Computed values

N3Nb4 in I4/mmm, tetragonal, sodium diffusion by exchange with a vacancy, on the Nb sublattice, in a pair with one Nb vacancy by optB86b-vdW on r²SCAN geometries (remark: the same calculation in r2SCAN missed its lab check) -> activation energy of diffusion at a fixed vacancy concentration 3.45 eV